Calculated properties

Calculations on the reaction Ru(dmpd)2* + O* → Ru(CH3C(CH)CHC(CH2)CH3)(dmpd)* + OH* on Ru(10-15) (dmpd: 2,4-dimethylpentadienyl) with harmonic transition-state theory on RPBE//rev-vdW-DF2 (remark: a much lower path may exist) yield a log₁₀(k_1/s⁻¹), forward step, per site with θ = 1 for each adsorbed reactant, T = 200 °C of -3.2, a log₁₀(k_1/s⁻¹), forward step, per site with θ = 1 for each adsorbed reactant, T = 300 °C of -0.5, a log₁₀(k_1/s⁻¹), forward step, per site with θ = 1 for each adsorbed reactant, T = 400 °C of 1.4 and a log10 of the reverse rate constant in s⁻¹ at 300 °C, per site at unit coverages of -11.4.